DFT results

We ran r²SCAN+rVV10 on Ge₃InGaTe₆ [R3m] and found that its volumetric mass density is 6.311 g/cm3, its average nearest-neighbour interatomic distance is 2.823 Å, its cell length a is 4.129 Å, its lattice constant c is 62.46 Å and its mean bond length between the In site and its 6 nearest neighbours is 2.972 Å.
We ran SCAN on Ti₄C₂GeCd [P6̄m2] (remark: doubtful: it includes the strain energy of another functional's geometry) and found that its formation enthalpy is -0.8 eV/atom.
When WPt [Pmma] is calculated with PET-OMAD-S (machine-learned potential) (remark: without LO-TO splitting), the highest phonon wavenumber at q = 0 (without LO–TO splitting) is 177 cm⁻¹.
When As₂O₂Se [I4/mmm] is calculated with MS0, the formation enthalpy is -0.5 eV/atom.
When Cu3VSe3Te [R3m] is calculated with PBEsol, the effective mass of electrons is 1.43 m_0.
When MoNbW₂C₂ [Pm] is calculated with PBEsol, the formation enthalpy is -0.2 eV/atom.
We ran r2SCAN on AlB₃SbAs₃ [Pm] and found that its volumetric mass density is 4.962 g/cm3, its average nearest-neighbour interatomic distance is 2.143 Å, its cell length a is 6.017 Å, its cell length b is 3.581 Å, its lattice constant c is 6.304 Å and its lattice angle β of the conventional cell is 90.12 degrees.
When YRuIr [Imma] (+1.5% biaxial strain parallel to (001)) is calculated with PET-OMAD-S (machine-learned potential), the V/N is 18 Å³/atom.
When HfSiCSn [R3m] is calculated with RPA@r²SCAN, the formation enthalpy is 0.5 eV/atom.
We ran HSE06 on Rh₂Sb [Fm3̄m] and found that its DOS near EF (about ±0.2 eV) is 0.325 states/eV per atom and its mean magnitude of the group velocity on the Fermi surface is 9.138 10⁵ m/s.
When LiNbPtHg [F4̄3m] is calculated with PET-OMat-S (machine-learned potential), the formation enthalpy is -0.2 eV/atom.
We ran MACE-MPA-0 (machine-learned potential) on Ba₂Nb₂O₇ [C2/m] (-3% [010] uniaxial strain) and found that its V/N is 21 Å³/atom.